## Cl atom adsorbed on the Al/Ru-terminated (110) surface of RuAl
optB88-vdW//rev-vdW-DF2 results
remark: the same calculation in rev-vdW-DF2 missed its lab check
adsorption energy (negative values indicate binding): -3.64 eV
ΔE_form (ref. HCl(g) and H₂(g)): -1.44 eV

## Ir(211) precovered with 7.7 CO/nm² and bearing adsorbed Ir(C₂H₄)₂(acac), 1.82 nm² cell, acac: acetylacetonate
rev-vdW-DF2 results
remark: this method missed its lab check on clean surfaces
adsorption energy (negative values indicate binding): -0.93 eV